DFT results

When a Se atom occupying an O lattice site in ZnO (zinc oxide) (charge +1, spin 1/2, about C1 symmetry, nucleus: O with 4 Zn at 1.92 to 2.00 Å, 3.25 Å from the atom with the most spin) is calculated with r²SCAN on HSE06 geometries, the quadrupole coupling eQVzz/h of ¹⁷O is -1.23 MHz and the net spin on the atom (in its Voronoi cell) is 0.036 electrons.

We ran r²SCAN on HSE06 geometries on the complex formed by a N atom occupying an O lattice site and a Cu interstitial in low quartz (silica) (charge -1, spin 1/2, about C1 symmetry, nucleus: O with 2 Si at 1.61 to 1.62 Å, 3.11 Å from the atom with the most spin) (remark: this charge is never the stable one) and found that its quadrupole coupling eQVzz/h of ¹⁷O is -5.43 MHz and its net spin on the atom (in its Voronoi cell) is 0.011 electrons.

When a Ti interstitial in monoclinic hafnium oxide (P2_1/c, no. 14) (charge -1, spin 1/2, about C1 symmetry, nucleus: O with 4 Hf at 2.12 to 2.24 Å, 4.53 Å from the atom with the most spin) is calculated with PBEsol on HSE06 geometries (remark: the sign means little, as η is near 1), the quadrupole coupling eQVzz/h of ¹⁷O is -0.52 MHz.

When the complex formed by a Li atom occupying a Zn lattice site and a N atom occupying an O lattice site in InGaZnO4 (IGZO) (P2/m, no. 10) (Ga and Zn ordered in rows, charge -1, spin 1/2, on the O site with 2 Ga and 2 Zn at a mean 2.03 Å, about Cs symmetry, nucleus: O with 2 Ga at 1.85 to 2.09 Å, 1 Zn at 1.95 Å and 1 Li at 1.99 Å, 2.78 Å from the atom with the most spin, mean of 2 alike) is calculated with r²SCAN on HSE06 geometries, the quadrupole coupling eQVzz/h of ¹⁷O is -3.06 MHz and the net spin on the atom (in its Voronoi cell) is 0.028 electrons.

When the complex formed by a Si atom occupying an In lattice site and interstitial O in bixbyite indium oxide (Ia-3, no. 206) (charge 0, spin 1/2, on the In site with 6 O at a mean 2.19 Å, about C1 symmetry, nucleus: O with 1 Si at 1.62 Å and 1 In at 2.47 Å, part of the defect, 2.09 Å from the atom with the most spin) is calculated with PBEsol on HSE06 geometries (remark: this charge is never the stable one; the sign means little, as η is near 1), the quadrupole coupling eQVzz/h of ¹⁷O is 4.54 MHz.

We ran r²SCAN on HSE06 geometries on a Sn atom occupying an Al lattice site in α-alumina (R-3c, no. 167) (charge 0, spin 1/2, about C3 symmetry, nucleus: O with 4 Al at 1.82 to 2.00 Å, 4.21 Å from the atom with the most spin, mean of 3 alike) (remark: this charge is never the stable one; the sign means little, as η is near 1) and found that its quadrupole coupling eQVzz/h of ¹⁷O is -2.08 MHz.

When the complex formed by a N atom occupying an O lattice site and an O-site vacancy in beta-gallium oxide (C2/m, no. 12) (charge 0, spin 1/2, on the O site with 3 Ga at a mean 1.91 Å and the O site with 4 Ga at a mean 2.01 Å, about Cs symmetry, nucleus: O with 3 Ga at 1.84 to 1.95 Å, 3.25 Å from the atom with the most spin, mean of 2 alike) is calculated with r²SCAN on HSE06 geometries (remark: this charge is never the stable one), the quadrupole coupling eQVzz/h of ¹⁷O is 4.75 MHz and the net spin on the atom (in its Voronoi cell) is 0.022 electrons.

When La on Zr's site in HfZrO4 (Pc) (polar orthorhombic phase, Hf and Zr in alternate (001) planes, charge 0, spin 1/2, about C1 symmetry, nucleus: O with 1 O at 2.08 Å, 2 Hf at 2.19 to 2.34 Å and 2 Zr at 2.21 to 2.27 Å, 2.08 Å from the atom with the most spin) is calculated with r²SCAN on HSE06 geometries (remark: a lower, rearranged state exists), the quadrupole coupling eQVzz/h of ¹⁷O is -5.96 MHz and the net spin on the atom (in its Voronoi cell) is 0.382 electrons.

When a Ge atom occupying a Hf lattice site in HfSiO4 (hafnium silicate) (I4_1/amd, no. 141) (charge -1, spin 1/2, about C2v symmetry, nucleus: O with 1 Si at 1.63 Å, 1 Ge at 2.07 Å and 1 Hf at 2.23 Å, 2.07 Å from the atom with the most spin, mean of 2 alike) is calculated with r²SCAN on HSE06 geometries (remark: this charge is never the stable one; the sign means little, as η is near 1), the quadrupole coupling eQVzz/h of ¹⁷O is 3.88 MHz.

We ran PBEsol on HSE06 geometries on an As atom occupying a Zr lattice site in monoclinic zirconia (charge -2, spin 1/2, about C1 symmetry, nucleus: O with 3 Zr at 2.06 to 2.17 Å, 3.34 Å from the atom with the most spin) (remark: this charge is never the stable one; the sign means little, as η is near 1) and found that its quadrupole coupling eQVzz/h of ¹⁷O is -0.54 MHz.

We ran r²SCAN on HSE06 geometries on the complex formed by an Al atom occupying a Ti lattice site and an O-site vacancy in rutile (titanium dioxide) (charge 0, spin 1/2, about C1 symmetry, nucleus: O with 3 Ti at 1.87 to 2.01 Å, 2.01 Å from the atom with the most spin) and found that its quadrupole coupling eQVzz/h of ¹⁷O is 1.04 MHz and its net spin on the atom (in its Voronoi cell) is 0.016 electrons.